First-principles data

When La8Ge5S in I-4 is calculated with r²SCAN (remark: 42% if the elements aren't told apart), the area fraction of the dominant facet family in the Wulff shape is 19 %.
We ran r²SCAN on TiMo5 in C2/m (remark: 57% if the elements aren't told apart) and found that its area fraction of the dominant facet family in the Wulff shape is 20 %.
When orthorhombic N3 Sc1 Zr2 in Immm is calculated with r2SCAN+rVV10 (remark: 98% if the elements aren't told apart), the area fraction of the dominant facet family in the Wulff shape is 66.8 %.
When orthorhombic As1 S2 Sc3 in Immm is calculated with r²SCAN (remark: 100% if the elements aren't told apart), the area fraction of the dominant facet family in the Wulff shape is 67 %.
We ran GGA-PBEsol on orthorhombic Nb2 Ta3 Ti1 in Cmmm (face: (1 1 0)) (remark: 56% if the elements aren't told apart) and found that its area fraction of the dominant facet family in the Wulff shape is 37 %.
We ran r2SCAN+U+rVV10 on rhombohedral Cl4 Mn1 Zn1 in R3̄m (face: (0 0 1)) and found that its area fraction of the dominant facet family in the Wulff shape is 45 %, its degree of flatness of the equilibrium particle shape is 2.777, its elongation of the equilibrium crystal shape is 1, its particle sphericity from the Wulff construction is 0.80 and its area fraction of {001} facets in the Wulff shape is 45 %.
When Fe14CoGa in Cmmm is calculated with r²SCAN (remark: 43% if the elements aren't told apart), the area fraction of the dominant facet family in the Wulff shape is 27 %.
When orthorhombic Co1 Ni2 in Immm is calculated with r²SCAN (remark: 63% if the elements aren't told apart), the area fraction of the dominant facet family in the Wulff shape is 33 %.
When tetragonal As3 La4 Se1 in I4/mmm is calculated with r2SCAN+rVV10 (remark: 100% if the elements aren't told apart), the area fraction of the dominant facet family in the Wulff shape is 67 %.
We ran r²SCAN on rhombohedral Al8 Dy3 Tb1 in R3m (remark: 55% if the elements aren't told apart) and found that its area fraction of the dominant facet family in the Wulff shape is 27 %.
We ran r²SCAN on monoclinic S1 Sb4 Y5 in C2/m (remark: 100% if the elements aren't told apart) and found that its area fraction of the dominant facet family in the Wulff shape is 68 %.
We ran r2SCAN+rVV10 on orthorhombic Hf2 Sc1 Sn1 in Cmcm (remark: 42% if the elements aren't told apart) and found that its area fraction of the dominant facet family in the Wulff shape is 27.7 %.
We ran r²SCAN on monoclinic C1 N1 Sc4 in P2/m (remark: 67% if the elements aren't told apart) and found that its area fraction of the dominant facet family in the Wulff shape is 48 %.
We ran r²SCAN on Hf2GaGe in P21/m (remark: 69% if the elements aren't told apart) and found that its area fraction of the dominant facet family in the Wulff shape is 35 %.
When tetragonal Pb1 Te4 Y5 in I4/m is calculated with r²SCAN (remark: 99% if the elements aren't told apart), the area fraction of the dominant facet family in the Wulff shape is 66 %.
We ran r²SCAN on rhombohedral Mn3 Si2 V3 in R3m (remark: 46% if the elements aren't told apart) and found that its area fraction of the dominant facet family in the Wulff shape is 32 %.
When tetragonal Ba1 La5 Se8 in I4̄ is calculated with r2SCAN+rVV10 (remark: 44% if the elements aren't told apart), the area fraction of the dominant facet family in the Wulff shape is 17 %.
We ran r2SCAN+rVV10 on monoclinic As1 In3 P2 in Cc and found that its area fraction of the dominant facet family in the Wulff shape is 31 %.
When tetragonal Ir4 Mg3 Ta1 in P4/mmm is calculated with r²SCAN (remark: 63% if the elements aren't told apart), the area fraction of the dominant facet family in the Wulff shape is 39 %.
We ran r2SCAN+rVV10 on rhombohedral Cu3 Ge1 Li2 in R3̄m (remark: 43% if the elements aren't told apart) and found that its area fraction of the dominant facet family in the Wulff shape is 28 %.
We ran r²SCAN on orthorhombic C4 Dy1 Gd1 in Cmmm (remark: 74% if the elements aren't told apart) and found that its area fraction of the dominant facet family in the Wulff shape is 37 %.
We ran r²SCAN on tetragonal N2 Nb1 Zr1 in P4/mmm (remark: 100% if the elements aren't told apart) and found that its area fraction of the dominant facet family in the Wulff shape is 68 %.
We ran r²SCAN on rhombohedral Fe1 Ga4 Rh5 in R3̄m (remark: 87% if the elements aren't told apart) and found that its area fraction of the dominant facet family in the Wulff shape is 45 %.
We ran r²SCAN on InGa3O6 in Cm and found that its area fraction of the dominant facet family in the Wulff shape is 47 %.